wurtzite AlN [P63mc], Sc on Al's site next to interstitial N, charge +1, spin 1, about Cs symmetry, nucleus: Al with 4 N at 1.83 to 1.86 Å, 1.83 Å from the atom with the most spin by PBEsol on HSE06 geometries => quadrupole coupling constant CQ(²⁷Al) 10.4 MHz, atomic spin population (Voronoi partitioning) 0.033 electrons
alpha-alumina, La_Al–Ga_Al pair, charge +2, spin 1, about C1 symmetry, nucleus: Al with 6 O at 1.78 to 2.24 Å, 6.63 Å from the atom with the most spin by PBEsol on HSE06 geometries => quadrupole coupling constant CQ(²⁷Al) -7.57 MHz, atomic spin population (Voronoi partitioning) -0.002 electrons